r²SCAN run on tetragonal ZrMnGe(001) [I4/mmm, #139], 13.5 Å thick film finished: surface energy per unit area = 1.63 J/m2
PET-OMAD-S (machine-learned potential) run on tetragonal CdSnWO6(100) [P4_2nm, #102], 7.3 Å thick film finished: surface energy per unit area = 0.90 J/m2
HSE06 run on tetragonal LaYBC2(100) [I4mm, #107], 7.5 Å thick film (remark: doubtful: it includes the strain energy of another functional's geometry) finished: surface energy per unit area = 1.36 J/m2
LDA run on monoclinic BaSn2Te3(010) [C2/c, #15], 9.9 Å thick film (remark: doubtful) finished: surface energy per unit area = 0.36 J/m2
PBEsol run on monoclinic Ti2Cr2C3(001) [C2/m, #12], 9.6 Å thick film finished: surface energy per unit area = 2.54 J/m2
r²SCAN run on monoclinic Pd7Cu5(100) [C2/m, #12], 3.6 Å thick film finished: surface energy per unit area = 1.82 J/m2
HISS run on monoclinic NiCu2Al2(010) [Cm, #8], 5.3 Å thick film (remark: doubtful: it includes the strain energy of another functional's geometry) finished: surface energy per unit area = 1.78 J/m2
Stillinger-Weber (force field) run on monoclinic Zn6S5Te(100) [C2, #5], 11.6 Å thick film finished: surface energy per unit area = 1.11 J/m2